Computed values

At the r²SCAN level, germanium at the coincidence-lattice interface between the (001) faces of Mo and TiN (Mo replaced by a solute atom 3.1 Å from the interface, coverage one solute per 0.79 nm², 8 and 9 surface cells matched, relative rotation 45°, TiN strained -0.7% and -0.7%) (remark: not checked against measurements; an idealized interface, with no sites tried inside the TiN) shows a segregation energy from a substitutional site in bulk Mo (negative if bound) of -0.22 eV. At the r²SCAN level, Sb segregated to the coincidence interface between Mo(110) and Ru(0001) (interface of 15:16 surface cells, lattices rotated 24.7° relative to each other, Ru strain components 3% and 0.9%, one Mo atom per 1.05 nm² replaced by the solute at 1.2 Å from the interface) (remark: not checked against measurements; an idealized interface, with no sites tried inside the Ru) shows a segregation energy from a substitutional site in bulk Mo (negative if bound) of -0.45 eV. At the r²SCAN level, Cr at the Σ7 (321)[$\bar{1}$11] STGB of bcc Mo (solute swapped for a Mo atom 3.6 Å from the plane of the boundary, one per 0.93 nm² of boundary area) (remark: this method missed its lab check) shows a segregation energy from a substitutional site in bulk Mo (negative if bound) of 0.04 eV. At the r²SCAN level, Ge at the coincidence interface of Mo(110) with O-terminated α-quartz SiO2(0001) (most stable interstitial site, one solute atom per 1.19 nm², matched at 17:6 surface cells, rotated by 4.7°, SiO2 strained by -0.9% and -4.3%) (remark: not checked against measurements; an idealized interface, with no sites tried inside the SiO2; the partner has distorted) shows a segregation energy from a substitutional site in bulk Mo (negative if bound) of -0.88 eV.